Relaxed structures from a DFT study of CH3CH(CH3)NH2 adsorbed on Co/Si-terminated CoSi2(110)

They can include metastable forms and reference structures, such as a clean host or a free molecule. Learned potentials proposed many of the starting structures, and made any amorphous part.

A slab (C3Co30H9NSi60), relaxed in rev-vdW-DF2 with the first 54 atoms held:
103
Lattice="11.3475 0 0 -3.7825 10.6985 0 0 0 25" pbc="T T F"
Co 0 0 6
Si 6.935 0.446 6
Si 9.456 1.337 6
Co 5.043 1.783 6
Si 0.63 2.229 6
Si 3.152 3.12 6
Co -1.261 3.566 6
Si 5.674 4.012 6
Si 8.195 4.904 6
Co 3.783 5.349 6
Si -0.63 5.795 6
Si 1.891 6.687 6
Co -2.522 7.132 6
Si 4.413 7.578 6
Si 6.935 8.47 6
Co 2.522 8.915 6
Si -1.891 9.361 6
Si 0.63 10.253 6
Si 1.261 0.446 7.891
Co 8.195 0.892 7.891
Si 3.783 1.337 7.891
Si 6.304 2.229 7.891
Co 1.891 2.675 7.891
Si 8.826 3.12 7.891
Si 0 4.012 7.891
Co 6.935 4.458 7.891
Si 2.522 4.904 7.891
Si 5.043 5.795 7.891
Co 0.63 6.241 7.891
Si 7.565 6.687 7.891
Si -1.261 7.578 7.891
Co 5.674 8.024 7.891
Si 1.261 8.47 7.891
Si 3.782 9.361 7.891
Co -0.63 9.807 7.891
Si 6.304 10.253 7.891
Co 0 0 9.783
Si 6.935 0.446 9.783
Si 9.456 1.337 9.783
Co 5.043 1.783 9.783
Si 0.63 2.229 9.783
Si 3.152 3.12 9.783
Co -1.261 3.566 9.783
Si 5.674 4.012 9.783
Si 8.195 4.904 9.783
Co 3.783 5.349 9.783
Si -0.63 5.795 9.783
Si 1.891 6.687 9.783
Co -2.522 7.132 9.783
Si 4.413 7.578 9.783
Si 6.935 8.47 9.783
Co 2.522 8.915 9.783
Si -1.891 9.361 9.783
Si 0.63 10.253 9.783
Co 8.214 0.881 11.646
Co 1.887 2.654 11.613
Co 0.63 6.243 11.623
Co 5.681 8.043 11.65
Co -0.649 9.817 11.611
Si 3.788 1.336 11.7
Si 6.303 2.209 11.689
Si 8.841 3.118 11.689
Si -0.001 4.01 11.689
Co 6.931 4.457 11.686
Si 2.521 4.889 11.688
Si 5.029 5.812 11.687
Si 7.572 6.697 11.689
Si -1.268 7.579 11.69
Si 1.255 8.483 11.692
Si 3.767 9.357 11.698
Si 1.213 0.43 11.771
Si 6.356 10.269 11.761
Si 6.931 0.454 13.533
Si 9.439 1.346 13.523
Si 5.591 3.98 13.481
Si 8.273 4.931 13.495
Co 3.76 5.349 13.55
Si -0.602 5.811 13.547
Si 1.849 6.684 13.541
Si 4.391 7.574 13.534
Si 6.92 8.447 13.536
Si -1.801 9.362 13.549
Co 5.035 1.761 13.563
Si 0.702 2.287 13.551
Si 3.096 3.094 13.582
Co -1.24 3.554 13.563
Co -2.519 7.157 13.564
Co 2.506 8.925 13.563
Si 0.564 10.219 13.575
Co 0.003 0.007 13.758
N 0.243 0.013 15.827
H 5.191 10.029 15.901
H 1.116 0.536 15.963
H -3.325 9.745 16.106
H 10.185 1.488 16.292
C 10.553 0.559 16.76
C 5.626 10.265 16.883
H 5.973 9.323 17.342
H 4.83 10.679 17.518
H 0.652 1.621 18
C -0.169 0.896 18.111
H -3.556 10.69 18.6
H 10.426 1.341 18.779

A slab (C3Co30H9NSi60), relaxed in rev-vdW-DF2 with the first 54 atoms held:
103
Lattice="11.3475 0 0 -3.7825 10.6985 0 0 0 25" pbc="T T F"
Co 0 0 6
Si 6.935 0.446 6
Si 9.456 1.337 6
Co 5.043 1.783 6
Si 0.63 2.229 6
Si 3.152 3.12 6
Co -1.261 3.566 6
Si 5.674 4.012 6
Si 8.195 4.904 6
Co 3.783 5.349 6
Si -0.63 5.795 6
Si 1.891 6.687 6
Co -2.522 7.132 6
Si 4.413 7.578 6
Si 6.935 8.47 6
Co 2.522 8.915 6
Si -1.891 9.361 6
Si 0.63 10.253 6
Si 1.261 0.446 7.891
Co 8.195 0.892 7.891
Si 3.783 1.337 7.891
Si 6.304 2.229 7.891
Co 1.891 2.675 7.891
Si 8.826 3.12 7.891
Si 0 4.012 7.891
Co 6.935 4.458 7.891
Si 2.522 4.904 7.891
Si 5.043 5.795 7.891
Co 0.63 6.241 7.891
Si 7.565 6.687 7.891
Si -1.261 7.578 7.891
Co 5.674 8.024 7.891
Si 1.261 8.47 7.891
Si 3.782 9.361 7.891
Co -0.63 9.807 7.891
Si 6.304 10.253 7.891
Co 0 0 9.783
Si 6.935 0.446 9.783
Si 9.456 1.337 9.783
Co 5.043 1.783 9.783
Si 0.63 2.229 9.783
Si 3.152 3.12 9.783
Co -1.261 3.566 9.783
Si 5.674 4.012 9.783
Si 8.195 4.904 9.783
Co 3.783 5.349 9.783
Si -0.63 5.795 9.783
Si 1.891 6.687 9.783
Co -2.522 7.132 9.783
Si 4.413 7.578 9.783
Si 6.935 8.47 9.783
Co 2.522 8.915 9.783
Si -1.891 9.361 9.783
Si 0.63 10.253 9.783
Co 8.198 0.913 11.611
Co 1.872 2.681 11.638
Co 6.955 4.448 11.611
Co 5.672 8.023 11.624
Si 1.243 0.45 11.692
Si 3.784 1.36 11.691
Si 6.297 2.232 11.701
Si 2.541 4.9 11.698
Si 5.051 5.781 11.693
Co 0.625 6.219 11.659
Si 7.571 6.685 11.689
Si -1.268 7.572 11.686
Si 1.273 8.455 11.685
Si 3.783 9.377 11.686
Co -0.626 9.809 11.686
Si 6.304 10.256 11.689
Si 8.874 3.139 11.771
Si -0.049 3.986 11.76
Si 9.38 1.278 13.545
Si 0.674 2.225 13.549
Si 3.133 3.105 13.548
Si -0.645 5.805 13.509
Si 1.935 6.696 13.519
Si 4.451 7.576 13.541
Si 6.904 8.463 13.545
Co 2.544 8.919 13.547
Si -1.972 9.34 13.494
Si 0.714 10.29 13.481
Co 11.323 0.02 13.565
Si 6.985 0.477 13.58
Co 5.048 1.814 13.564
Si 5.752 4.048 13.578
Si 8.109 4.902 13.558
Co 3.804 5.33 13.564
Co 8.819 7.115 13.561
Co 10.083 3.562 13.757
N 9.902 3.412 15.827
H 1.014 4.547 15.874
H 8.894 3.273 15.968
H 10.341 2.523 16.101
H -1.287 5.439 16.307
C -0.974 4.483 16.762
C 0.542 4.441 16.861
H 0.878 3.487 17.302
H 0.904 5.258 17.502
H 8.602 4.375 18.031
C 9.699 4.335 18.123
H 9.974 3.379 18.597
H -1.338 5.148 18.794

A slab (C3Co30H9NSi60), relaxed in rev-vdW-DF2 with the first 54 atoms held:
103
Lattice="11.3475 0 0 -3.7825 10.6985 0 0 0 25" pbc="T T F"
Co 0 0 6
Si 6.935 0.446 6
Si 9.456 1.337 6
Co 5.043 1.783 6
Si 0.63 2.229 6
Si 3.152 3.12 6
Co -1.261 3.566 6
Si 5.674 4.012 6
Si 8.195 4.904 6
Co 3.783 5.349 6
Si -0.63 5.795 6
Si 1.891 6.687 6
Co -2.522 7.132 6
Si 4.413 7.578 6
Si 6.935 8.47 6
Co 2.522 8.915 6
Si -1.891 9.361 6
Si 0.63 10.253 6
Si 1.261 0.446 7.891
Co 8.195 0.892 7.891
Si 3.783 1.337 7.891
Si 6.304 2.229 7.891
Co 1.891 2.675 7.891
Si 8.826 3.12 7.891
Si 0 4.012 7.891
Co 6.935 4.458 7.891
Si 2.522 4.904 7.891
Si 5.043 5.795 7.891
Co 0.63 6.241 7.891
Si 7.565 6.687 7.891
Si -1.261 7.578 7.891
Co 5.674 8.024 7.891
Si 1.261 8.47 7.891
Si 3.782 9.361 7.891
Co -0.63 9.807 7.891
Si 6.304 10.253 7.891
Co 0 0 9.783
Si 6.935 0.446 9.783
Si 9.456 1.337 9.783
Co 5.043 1.783 9.783
Si 0.63 2.229 9.783
Si 3.152 3.12 9.783
Co -1.261 3.566 9.783
Si 5.674 4.012 9.783
Si 8.195 4.904 9.783
Co 3.783 5.349 9.783
Si -0.63 5.795 9.783
Si 1.891 6.687 9.783
Co -2.522 7.132 9.783
Si 4.413 7.578 9.783
Si 6.935 8.47 9.783
Co 2.522 8.915 9.783
Si -1.891 9.361 9.783
Si 0.63 10.253 9.783
Co 8.192 0.889 11.636
Co 6.937 4.482 11.618
Co 0.611 6.247 11.626
Co 5.695 8.014 11.617
Co -0.632 9.786 11.64
Si 1.256 0.44 11.684
Si 3.794 1.321 11.687
Si 6.301 2.247 11.687
Co 1.895 2.678 11.677
Si 8.824 3.126 11.688
Si -0.017 4.017 11.692
Si 2.52 4.928 11.691
Si 5.031 5.798 11.703
Si 1.279 8.465 11.703
Si 3.787 9.342 11.695
Si 6.311 10.248 11.689
Si 7.616 6.709 11.775
Si -1.309 7.554 11.762
Si 6.945 0.432 13.526
Si 9.447 1.337 13.535
Co 5.056 1.784 13.548
Si 0.562 2.212 13.499
Si 3.216 3.155 13.49
Si 8.123 4.856 13.547
Si -0.57 5.793 13.55
Si -1.877 9.384 13.509
Si 0.644 10.248 13.543
Co 10.061 3.588 13.564
Si 5.706 4.038 13.572
Co 3.776 5.383 13.566
Si 1.842 6.662 13.566
Si 4.485 7.614 13.575
Si 6.856 8.46 13.565
Co 2.535 8.888 13.57
Co 7.564 10.678 13.556
Co -2.517 7.142 13.761
N 8.858 6.972 15.834
H 9.025 5.97 15.987
H -0.679 8.021 15.997
H 7.905 7.144 16.177
H -2.591 9.625 16.329
C -1.514 7.759 16.667
C -2.182 9.034 17.162
H -0.491 5.992 17.421
H -1.454 9.662 17.694
C -0.979 6.901 17.808
H -3.003 8.797 17.859
H -0.232 7.461 18.388
H -1.789 6.601 18.491

A slab (C3Co30H9NSi60), relaxed in rev-vdW-DF2 with the first 54 atoms held:
103
Lattice="11.3475 0 0 -3.7825 10.6985 0 0 0 25" pbc="T T F"
Co 0 0 6
Si 6.935 0.446 6
Si 9.456 1.337 6
Co 5.043 1.783 6
Si 0.63 2.229 6
Si 3.152 3.12 6
Co -1.261 3.566 6
Si 5.674 4.012 6
Si 8.195 4.904 6
Co 3.783 5.349 6
Si -0.63 5.795 6
Si 1.891 6.687 6
Co -2.522 7.132 6
Si 4.413 7.578 6
Si 6.935 8.47 6
Co 2.522 8.915 6
Si -1.891 9.361 6
Si 0.63 10.253 6
Si 1.261 0.446 7.891
Co 8.195 0.892 7.891
Si 3.783 1.337 7.891
Si 6.304 2.229 7.891
Co 1.891 2.675 7.891
Si 8.826 3.12 7.891
Si 0 4.012 7.891
Co 6.935 4.458 7.891
Si 2.522 4.904 7.891
Si 5.043 5.795 7.891
Co 0.63 6.241 7.891
Si 7.565 6.687 7.891
Si -1.261 7.578 7.891
Co 5.674 8.024 7.891
Si 1.261 8.47 7.891
Si 3.782 9.361 7.891
Co -0.63 9.807 7.891
Si 6.304 10.253 7.891
Co 0 0 9.783
Si 6.935 0.446 9.783
Si 9.456 1.337 9.783
Co 5.043 1.783 9.783
Si 0.63 2.229 9.783
Si 3.152 3.12 9.783
Co -1.261 3.566 9.783
Si 5.674 4.012 9.783
Si 8.195 4.904 9.783
Co 3.783 5.349 9.783
Si -0.63 5.795 9.783
Si 1.891 6.687 9.783
Co -2.522 7.132 9.783
Si 4.413 7.578 9.783
Si 6.935 8.47 9.783
Co 2.522 8.915 9.783
Si -1.891 9.361 9.783
Si 0.63 10.253 9.783
Co 8.193 0.874 11.62
Co 6.916 4.461 11.63
Co 0.605 6.234 11.607
Co 5.701 8.037 11.597
Si 1.283 0.43 11.68
Si 3.795 1.318 11.69
Si 6.322 2.239 11.665
Si 8.804 3.114 11.689
Si -0.034 4.028 11.694
Si 2.506 4.945 11.696
Si 5.063 5.825 11.664
Si 7.584 6.687 11.704
Si -1.276 7.566 11.706
Si 1.281 8.445 11.703
Si 3.795 9.337 11.691
Co -0.61 9.792 11.657
Si 6.317 10.259 11.695
Co 1.922 2.696 11.773
Si 0.442 2.176 13.38
Co 5.103 1.794 13.498
Si 3.31 3.27 13.539
Co 3.766 5.606 13.501
Si -1.885 9.356 13.531
Si 0.734 10.232 13.534
Si 6.958 0.365 13.552
Si 9.382 1.302 13.576
Co 10.017 3.571 13.566
Si 5.653 4.126 13.613
Si 8.096 4.892 13.57
Si -0.609 5.783 13.569
Si 1.701 6.619 13.61
Co -2.51 7.109 13.575
Si 4.659 7.718 13.648
Si 6.94 8.444 13.564
Co 2.601 8.763 13.569
Co 7.567 10.68 13.551
H 1.667 3.743 15.334
N 2.619 3.341 15.412
H 2.371 1.263 15.539
H 3.19 4.064 15.877
H 4.753 1.837 16.074
C 2.594 2.08 16.247
H 0.504 2.318 16.803
C 3.971 1.864 16.853
C 1.484 2.169 17.283
H 3.998 0.903 17.385
H 4.219 2.665 17.569
H 1.436 1.234 17.858
H 1.663 2.996 17.989

A slab (C3Co30H9NSi60), relaxed in rev-vdW-DF2 with the first 54 atoms held:
103
Lattice="11.3475 0 0 -3.7825 10.6985 0 0 0 25" pbc="T T F"
Co 0 0 6
Si 6.935 0.446 6
Si 9.456 1.337 6
Co 5.043 1.783 6
Si 0.63 2.229 6
Si 3.152 3.12 6
Co -1.261 3.566 6
Si 5.674 4.012 6
Si 8.195 4.904 6
Co 3.783 5.349 6
Si -0.63 5.795 6
Si 1.891 6.687 6
Co -2.522 7.132 6
Si 4.413 7.578 6
Si 6.935 8.47 6
Co 2.522 8.915 6
Si -1.891 9.361 6
Si 0.63 10.253 6
Si 1.261 0.446 7.891
Co 8.195 0.892 7.891
Si 3.783 1.337 7.891
Si 6.304 2.229 7.891
Co 1.891 2.675 7.891
Si 8.826 3.12 7.891
Si 0 4.012 7.891
Co 6.935 4.458 7.891
Si 2.522 4.904 7.891
Si 5.043 5.795 7.891
Co 0.63 6.241 7.891
Si 7.565 6.687 7.891
Si -1.261 7.578 7.891
Co 5.674 8.024 7.891
Si 1.261 8.47 7.891
Si 3.782 9.361 7.891
Co -0.63 9.807 7.891
Si 6.304 10.253 7.891
Co 0 0 9.783
Si 6.935 0.446 9.783
Si 9.456 1.337 9.783
Co 5.043 1.783 9.783
Si 0.63 2.229 9.783
Si 3.152 3.12 9.783
Co -1.261 3.566 9.783
Si 5.674 4.012 9.783
Si 8.195 4.904 9.783
Co 3.783 5.349 9.783
Si -0.63 5.795 9.783
Si 1.891 6.687 9.783
Co -2.522 7.132 9.783
Si 4.413 7.578 9.783
Si 6.935 8.47 9.783
Co 2.522 8.915 9.783
Si -1.891 9.361 9.783
Si 0.63 10.253 9.783
Co 8.193 0.867 11.617
Co 6.938 4.461 11.636
Co 0.633 6.262 11.642
Co 5.653 8.034 11.616
Co -0.611 9.801 11.626
Si 1.263 0.421 11.691
Si 3.8 1.333 11.692
Si 6.306 2.224 11.688
Co 1.887 2.672 11.677
Si 8.829 3.103 11.687
Si -0.012 4.028 11.687
Si 2.526 4.91 11.684
Si 5.037 5.8 11.689
Si 7.561 6.706 11.695
Si -1.279 7.583 11.703
Si 6.316 10.25 11.703
Si 1.308 8.494 11.761
Si 3.731 9.339 11.775
Si 7.008 0.494 13.547
Si 0.565 2.195 13.49
Si 3.221 3.138 13.498
Co 10.074 3.566 13.548
Si 5.684 4.013 13.535
Si 8.183 4.917 13.527
Si -0.647 5.799 13.542
Si 1.88 6.665 13.509
Si 0.571 10.255 13.549
Si 9.423 1.311 13.573
Co 5.069 1.761 13.564
Co 3.784 5.37 13.556
Co 8.812 7.16 13.57
Si 4.492 7.588 13.566
Si 6.862 8.434 13.575
Si -1.843 9.386 13.566
Co 7.572 10.665 13.566
Co 2.515 8.907 13.76
N 2.493 9.074 15.834
H 0.653 8.074 15.987
H 2.361 10.081 15.989
H 3.439 8.868 16.177
H 2.518 6.422 16.347
C 1.489 8.319 16.663
C 2.118 7.03 17.172
H 0.507 10.118 17.394
H 1.367 6.425 17.7
C 0.967 9.2 17.792
H 2.938 7.248 17.876
H 0.2 8.665 18.369
H 1.779 9.483 18.481
